DFT results

1. nitrogen dangling bond with two Ga neighbours and one Al neighbour plus an added F atom, near the interface of Si3N4 grown on the polar faces of Al0.25Ga0.75N, Si3N4/Al0.25Ga0.75N interface 2, nitrogen-polar (000-1) orientation of the Al0.25Ga0.75N, 1.0 Å into the Al0.25Ga0.75N: HSE06 (remark: one site in one model; the passivant doesn't stay bonded at the defect; the defect moves or rebonds away from this site; its depth differs with its charge; this method missed its lab check) isotropic N-14 hyperfine coupling of the atom with the most spin (charge state 0) 14.9 MHz
2. nitrogen substituting for oxygen near the interface of amorphous HfO2 on amorphous In3GaZn2O8, site with 1 Ga, 1 Hf and 1 Zn neighbors in amorphous In3GaZn2O8, 0.5 Å away from interface 1: HSE06 (remark: one site in one model; its depth differs with its charge; this method missed its lab check) isotropic N-14 hyperfine coupling of the atom with the most spin (charge state +4) 44.1 MHz
3. substitutional N on an O site with added H near the amorphous Al2O3/amorphous InGaZnO4 interface, at a depth of 0.6 Å in amorphous InGaZnO4 from interface 2: HSE06 (remark: one site in one model; the passivant doesn't stay bonded at the defect; this method missed its lab check) isotropic N-14 hyperfine coupling of the atom with the most spin (charge state +3) 38.0 MHz
4. Al vacancy near the interface of a SiO2 layer on the polar faces of Al0.25Ga0.75N, 0.6 Å into the Al0.25Ga0.75N from interface 1, the metal face, (0001), of Al0.25Ga0.75N against SiO2, at a site bonded to 3 N + 1 O: HSE06 (remark: one site in one model; a broken-symmetry spin state; this method missed its lab check) isotropic N-14 hyperfine coupling of the atom with the most spin (charge state 0) -29.7 MHz